{"formula": "the aqueous cleavage of the Ti-O bond of Ti(OH)3-OTi(OH)3 (a cluster model of TiO2) by two HF", "case": "3 further explicit waters, etchant at 1 mol/L, its parts already together, a path on which the metal first binds the new group", "xc": "LC-ωPBE-D3(BJ)/SMD//B3LYP-D4", "remark": "this method missed its lab check; includes the metal's uptake of water; the metal may hold too few waters; forms with a further bridge, which can be much lower, were left out", "Gibbs free energy of the reactant complex relative to the separated reactants at 25 °C [kJ/mol]": -8.9, "Gibbs energy of activation Δ‡G for TS1 measured from the isolated reactants (formation of the Ti-F bond, 25 °C) [kJ/mol]": 2.6, "relative free energy ΔG of IM1 at 25 °C (bond still intact, new ligand other than water at the metal centre, separated reactants taken as zero) [kJ/mol]": -45.0, "G(TS2) − ΣG(isolated reactants) for the Ti–F bond-forming step at 25 °C [kJ/mol]": -20.5, "ΔG(IM2) relative to isolated reactants (bond unbroken, new metal-bound group other than H₂O, T = 25 °C) [kJ/mol]": -76.4, "relative Gibbs energy of TS3 (Ti-O scission, 25 °C, separated reactants = 0) [kJ/mol]": -38.8}